Calculated properties

compound  symmetry  method  remark  highest-frequency Γ mode without LO–TO splitting [1/cm]
Pd6MnZn  P4/mmm, #123  MACE-MPA-0 (machine-learned potential)  without LO-TO splitting  200
Ga3Fe4Ge  P4/mmm, #123  GGA-PBEsol  without LO-TO splitting  262